{"compound": "ordered In0.5Ga0.5As", "space_group": "P3m1, trigonal", "system": "biaxial ε_∥ = -1%, (0001) plane", "method": "revTPSS", "energy difference ΔE with respect to the unstrained lattice [meV per atom]": 2.202, "⟨σ_∥⟩ (tension positive) [GPa]": -1.288}
{"compound": "Zn3PSb", "space_group": "Pmm2, orthorhombic", "system": "biaxial ε_∥ = +2.4%, (001) plane", "method": "MACE-MPA-0 (machine-learned potential)", "energy difference ΔE with respect to the unstrained lattice [meV per atom]": 3.468, "⟨σ_∥⟩ (tension positive) [GPa]": 1.014}
{"compound": "TaNbCN", "space_group": "P3m1, trigonal", "system": "biaxial ε_∥ = +2.4%, (0001) plane", "method": "PET-MAD-S 1.6 (machine-learned potential)", "energy difference ΔE with respect to the unstrained lattice [meV per atom]": 22.22, "⟨σ_∥⟩ (tension positive) [GPa]": 13.10}
{"compound": "Au2CuSn3", "space_group": "Cm, monoclinic", "system": "biaxial ε_∥ = -2%, (010) plane", "method": "PET-OMat-S (machine-learned potential)", "energy difference ΔE with respect to the unstrained lattice [meV per atom]": 6.170, "⟨σ_∥⟩ (tension positive) [GPa]": -2.200}